Simulation summary

| Crystal | Space group | Case | Theory | Remark | Result |
|---|---|---|---|---|---|
| SiH₃N(CH₃)₂* → SiH₂N(CH₃)₂* + H*, Ni/Si-terminated NiSi(111), 0.6 iPr-dad nm⁻² precoverage | - | 1.54 nm² cell, iPr-dad: 1,4-diisopropyl-1,4-diazabutadiene | harmonic transition-state theory on rev-vdW-DF2 | this method missed its lab check on clean surfaces' barriers; an adsorbed state may be short-lived; may be too fast, as any rise to the separated fragments isn't counted | log10 of the forward rate constant in s⁻¹ (200 °C) 12.7; log10 of the forward rate constant in s⁻¹ (300 °C) 12.8; log10 of the forward rate constant in s⁻¹ (400 °C) 12.8 |
| polar orthorhombic (Pca21) ZrO2 with Nd on 6.25% of the cation sites and compensating vacancies on 1.56% of the O sites | - | (001) film at 0% biaxial strain, one quasi-random Zr30Nd2O63 cell | r2SCAN+rVV10 | not checked against measurements | mean static permittivity (at fixed strain) 25.8; static permittivity normal to the film (at fixed strain) 28.7; mean optical permittivity 5.00; static permittivity along the long axis a (at fixed strain) 21.7; static permittivity along b (at fixed strain) 26.9; static permittivity along the polar axis c (at fixed strain) 28.7 |
| ZrO₂:(Zn,Mo) in the polar Pca2₁ phase, on 6.25% and 6.25% of cation sites respectively | - | at zero stress, single quasirandom Zr₂₈Zn₂Mo₂O₆₄ supercell without domain walls, tensor axes: 1 long axis, 3 along P (P = 0 in fluorite) | HSE | not checked against measurements | piezoelectric constant d33 -2.5 pm/V; piezoelectric constant d31 -12.3 pm/V; piezoelectric constant d32 -3.5 pm/V; piezoelectric constant d15 -8.4 pm/V; piezoelectric constant d24 8.3 pm/V; piezoelectric constant d33,f of a clamped film (along c) -5.43 pm/V |
| copper (Cu) | Fm3̄m, cubic | ordered Hf-for-Cu substitution (1 per 16 Cu sites), neutral Cu₁₅Hf cell with Im-3m symmetry, [110] tension, lateral contraction and shears free to relax | RPBE | not checked against measurements; earlier instabilities weren't tested | ideal tensile strength (first peak of the true stress) 3.22 GPa; engineering tensile strain at the peak stress 6.2 %; change in the ideal tensile strength from the pure host's -27.3 % |
| decomposition of adsorbed Si₃H₈ to adsorbed SiH₃SiHSiH₃ and adsorbed H on silicon-terminated tetragonal WSi₂(112) with 14.5 extra silicon atoms preadsorbed per square nanometer | - | in-plane cell area 1.24 nm² | r2SCAN+rVV10//rev-vdW-DF2 | the same calculation in rev-vdW-DF2 missed its lab check on clean surfaces' barriers; the surface itself rearranges; the layer rearranges into a lower form than its reference; an adsorbed state may be short-lived; the search may have missed a lower arrangement of the layer | activation barrier from the adsorbed reactant 0.41 eV |
| Ge(110), with one H on each top Ge atom, after adsorbing 17.7 O per nm² | - | removal of one surface atom as GeO(g), 1.36 nm² cell | rev-vdW-DF2//r2SCAN+rVV10 | not checked against measurements; a rebuilt layer, which a real surface needn't reach; an upper bound | removal energy (at the easiest site found, with any ligands taken from the surface) 3.06 eV |
| amorphous oxide of In and Zn in the atomic ratio 1:3 | - | O atom (bonded to 3 In and 1 Zn at 1.97 to 2.36 Å), melt-quench model no. 7, without defects | HSE06 on r2SCAN geometries | such values missed their lab check; a learned potential made the glass | quadrupole coupling C_Q of ¹⁷O 4.27 MHz |
| zinc blende cadmium telluride | F4̄3m, cubic | Ga_Cd | DD-RSH-CAM | spin-orbit coupling matters here, and is left out; a lower state may be missing; a charge may not be stable; this method missed its lab check | transition level above valence band (+1/-1) 1.95 eV; transition level below conduction band (+1/-1) 0.02 eV |
| single In adatom at an A step (with a square microfacet) of Re(0001) | - | - | transition-state theory on RPBE with r2SCAN+rVV10's prefactor | the same calculation in r2SCAN+rVV10 missed its lab check on barriers; only a scale, as the barrier is under 3 kT | rate per path of descending the step by a hop (250 °C) 9e+10 s⁻¹; rate per path of descending the step by a hop (400 °C) 1.5e+11 s⁻¹ |
| isolated H atom adsorbed on the basal plane of single-layer 1T-PtSe₂ | - | - | r2SCAN+rVV10 | not checked against measurements; one such structure, met by chance | adsorption energy from the free atom, once it has entered or rearranged the surface -1.347 eV |
| nickel at the coincidence-lattice interface of rhodium (111) with the tantalum-terminated (0001) face of WC-type TaN | - | Γ = 1/1.00 atoms/nm², 16:13 interface supercell, twisted by 13.9°, TaN lattice strained 1.5% and 1.5% | RPBE | the same calculation in r2SCAN missed its lab check; an idealized interface, with no sites tried inside the TaN; the conductor would break within itself first | Rice-Wang change in the work of separation per solute atom (negative if embrittling) (solute on the Rh fracture surface) 0.09 eV |
| Ag_6 on β-Si₃N₄(101̄0) (4.5 NH₂ nm⁻² and 4.5 NH nm⁻²) | - | energetically best arrangement flat on the substrate | r2SCAN+rVV10 | - | shortest Ag-Ag distance within the cluster 2.61 Å; shortest distance to a surface N atom 2.35 Å; net Bader charge on the cluster -0.11 e; net Hirshfeld spin moment on the cluster 0.0 μB; adhesion energy against the free cluster frozen in this shape (positive if bound) 4.19 eV |
| adsorbate-free Co (0001) facet | - | surface Co atom (bonded to 9 Co, and to C of the adsorbate; level with the adsorbate-free surface's top heavy atom; one of 2 alike) beside intact adsorbed Mo(C6H6)2, surface concentration Γ = 1.19 nm⁻² | RPBE ΔSCF on r2SCAN+rVV10 geometries | its lab check passed, but had no case like this; partly dissociated, with a bond stretched by over 18%; its calibration, in a metal, may not carry over; about the mean of a spin-split line | core-level Co 2p3/2 binding energy (from the Fermi level, calibrated to one measured line) 778.13 eV |
| hydroxylated (001) surface of anatase TiO₂ with 4.7 terminal OH groups per nm² | - | N atom (in C8H25N4Ti; bonded to 2 C and Ti; accepting an H bond from O; one of 3 alike) of reacted Ti(NMe2)4 (turned into C8H25N4Ti (with H from the slab, on O)), surface concentration Γ = 0.78 nm⁻² | r2SCAN ΔSCF on r2SCAN+rVV10 geometries | not checked against measurements; the real surface's full reconstruction is left out; other products may be lower | core-level N 1s binding-energy shift (relative to N bonded to 2 C and Ti in gaseous Ti(NMe2)4) 0.66 eV; initial-state part of the N 1s shift (relative to N bonded to 2 C and Ti in gaseous Ti(NMe2)4) 1.71 eV; final-state (screening) part of the N 1s shift (relative to N bonded to 2 C and Ti in gaseous Ti(NMe2)4) -1.05 eV |
| W/o-HfO₂/W stack in short circuit ((001)-oriented Pca2_1 film, (110)-oriented metal) | - | 8 cation planes thick, bcc W strained to fit the film, abrupt single-domain model, polarization counted from cubic fluorite, with 1 O added for each outermost cation at its top interface, polarized toward the top interface | PBEsol on r2SCAN+rVV10 geometries | not checked against measurements | out-of-plane electric field in the film (negative if it opposes the polarization) 0.1 MV/cm |
| CHOH on EtCp-precovered Mo(110) (2.3 EtCp/nm²) | - | in-plane cell area 1.75 nm² | rev-vdW-DF2 | - | shortest bond from adsorbate C to surface Mo 2.10 Å; shortest bond from adsorbate H to surface Mo 2.09 Å; shortest bond from adsorbate O to surface Mo 2.32 Å; C-H bond length within the adsorbate 1.15 Å; C-O bond length within the adsorbate 1.48 Å; O-H bond length within the adsorbate 0.98 Å |
| amorphous In-Ga-Zn oxide (In:Ga:Zn = 2:1:3) | - | Zn atom (bonded to 3 O and 1 H; to 4 O without the defect; 1.72 Å from the defect) at an O vacancy holding one H (charge +1; as H on metal; the missing O was bonded to 1 Ga and 3 Zn; nearest metals Zn at 1.8 Å, Zn at 2.0 Å, Zn at 2.3 Å, Ga at 2.9 Å and Zn at 3.4 Å) | HSE06 on r2SCAN geometries | such values missed their lab check; a learned potential made the glass | quadrupole coupling C_Q of ⁶⁷Zn -9.4 MHz |
| loss of Cl from Al(N(CH₃)₂)Cl* forming Al(N(CH₃)₂)* and Cl* over NiAl(100) (Al-terminated) | - | - | RPBE//rev-vdW-DF2 | this method puts whole depositions too far uphill | reaction energy (each species adsorbed separately) 0.15 eV |
| InSb (F-43m) with S on 1.56% of the Sb sites (2.3×10²⁰ cm⁻³) | - | periodic array of neutral dopants, at the undoped r2SCAN+rVV10 lattice, no spin-orbit coupling | TASK on r2SCAN geometries | the same calculation in HSE06 missed its lab check; the sampled k-points may miss some valleys | rise of the absorption edge (undoped host with as many electrons in jellium) 0.956 eV; optical effective mass (undoped host with as many electrons in jellium) 0.175 m_e; unscreened plasma energy (undoped host with as many electrons in jellium) 1.33 eV |
| a free-standing (110) film of 6 cation layers cut from tetragonal (P42/nmc) ZrO2 | - | indexed on a 3.6 × 3.6 × 5.2 Å cell, with 1 × (3 O replaced by 2 N) on each face per 26 Å² cell | HSE06 on r2SCAN+rVV10 geometries | not checked against measurements; the bare film is only metastable; it may have no barrier to the lower form; only metastable | energy change from the bare film (per 3 O replaced by 2 N, taking up NH3 and giving off H2O, negative if favorable) 4.395 eV; change in ionisation energy from the bare film (from the bulk band edge, mean of both faces) 0.20 eV |
| pristine GaN(101̄0) | - | ordered monolayer of the carboxylic acid C12H25NO2 (R-COOH → RCOO* + H*, R = 11-aminoundecyl, H* on a surface anion) | BEEF-vdW on rev-vdW-DF2 geometries | not checked against measurements; a small difference, which magnifies errors | reaction energy per added molecule (on going from 2.43 to 3.04 per nm², negative if favourable) -4.2 eV; reaction energy per added molecule (on going from 3.04 to 4.06 per nm², negative if favourable) -2.5 eV |
| homogeneous gas reaction in which RhCl₃ and BBr₃ swap ligands to yield RhBrCl₂ and BBr₂Cl | - | - | ωB97X-D3(BJ) | a ground state's spin is unsure | transition-state entropy at 298 K and 1 bar (relative to the separated reactants, singlet path, step 2 of 2) -188.7 J/(mol K); zero-point contribution to the transition-state enthalpy (relative to the separated reactants, singlet path, step 2 of 2) 3.0 kJ/mol |
| In₂O₃ with an amorphous structure | - | over 5 realizations of a 105-atom cell | PBE0-D3(BJ) on r2SCAN+rVV10 geometries | a learned potential made the glass | calculated median gap at Γ with tail states 2.84 eV |
| (100)-oriented Si₀.₅Ge₀.₅ (2×1 surface reconstruction, termination of 1 Cl/dimer atom) | - | one impact of a neutral 15 eV Ar atom, impinging along the normal, aimed 0.1 Å from the highest Si, with the line 0.64 Å from an Cl atom 1.9 Å over the top and 0.10 Å from an Si atom in the top level, surface at 0 K | r2SCAN molecular dynamics | one trajectory, not a mean | greatest depth of the Ar (below the host's highest atom, negative above it) -2.80 Å; closest approach of the projectile to any Cl atom 1.83 Å; closest approach of the projectile to any Ge atom 3.20 Å; closest approach of the projectile to any Si atom 3.28 Å; greatest recoil energy of any of the slab's Si atoms 2.30 eV; greatest recoil energy of any of the slab's Ge atoms 1.03 eV |
| atomic Al adsorbed on Al-terminated γ-TiAl(110) precovered with 17.5 Al per nm² | - | 1.37 nm² cell | RPBE//rev-vdW-DF2 | the same calculation in rev-vdW-DF2 missed its lab check on clean surfaces | formation energy (against Al(s)) 0.17 eV; change in adsorption energy from the clean surface (positive if weaker) -0.13 eV |
| monoclinic (P21/c) HfO2 with S on 3.12% of the anion sites | - | stress-free, Hf32O62S2 cell | r²SCAN | not checked against measurements | mean optical permittivity 4.77 |
| dissociation of SiHI₂* into SiI₂* and H* on the Si-terminated HfSi(210) surface (lattice parameters b < c < a) | - | - | rev-vdW-DF2 | this method missed its lab check; an adsorbate has partly split | activation barrier from the adsorbed reactant 0.49 eV |
| cubic aluminum (Al) | Fm3̄m, cubic | platinum atoms randomly occupying aluminum lattice sites, 2.9 defects per 100 lattice sites | r2SCAN on PBEsol geometries | - | rough share of the projected density of states at the Fermi level (on Al) 88 %; rough share of the projected density of states at the Fermi level (on Pt) 12 % |
| cubic dysprosium oxide | - | Ruᵢ | HSE | - | distance from the Ru atom to its nearest neighbour, O (charge +4) 1.95 Å; distance from the Ru atom to its nearest neighbour, O (charge +3) 2.09 Å; distance from the Ru atom to its nearest neighbour, O (charge +2) 2.16 Å; distance from the Ru atom to its nearest neighbour, O (charge +1) 2.19 Å; distance from the Ru atom to its nearest neighbour, O (charge 0) 2.38 Å; distance from the Ru atom to its nearest neighbour, O (charge -2) 2.00 Å |
| 4H-SiC | P63mc | F on C's site next to Si on C's site, 4H polytype, charge 0, spin 1/2, on the quasi-cubic site of C and the quasi-cubic site of C, about C1 symmetry, nucleus: F with 1 Si at 1.62 Å, part of the defect, 2.19 Å from the atom with the most spin | HSE | in a test radical the isotropic part was over 25% off the all-electron value | isotropic ¹⁹F hyperfine coupling a 546 MHz; axial ¹⁹F hyperfine coupling b (A∥ = a + 2b) 49.6 MHz |
| TiN(100) clean surface | - | reaction SiH2(NEt2)2 → SiH2(NEt2)* + NEt2* (dissociative adsorption), A = 1.16 nm² per surface cell | r2SCAN+rVV10 | crowded by its periodic images; its electronic state is in doubt | zero-point correction to the activation barrier (from the adsorbed state) -0.09 eV; zero-point correction to the transition-state energy (relative to the separated reactants) -0.03 eV |
| Au self-diffusion along the Σ5 (001) twist grain boundary in fcc Au | - | - | RPBE | the same calculation in r2SCAN missed its lab check; may depend on the cell's width | migration barrier of the Au self-interstitial (along [310]) 0.21 eV; migration barrier of the Au self-interstitial (along [-130]) 0.21 eV |